Calculations on NaAuI6 (P-1) with PBEsol yield a hole mass (harmonic mean over directions) of 0.325 m_e, a shear modulus (Hill average) of 4.12 GPa, a Young's modulus (Hill average) of 10.55 GPa, a Poisson's ratio (Hill average) of 0.281 and a longitudinal speed of sound in a polycrystal of 1.654 km/s.
With HSE06, we obtain for CsTlIn2Cl4 (P2/m) (on the lattice of RbTlIn2Cl4) (remark: doubtful) a hole mass (harmonic mean over directions) of 1.184 m_e.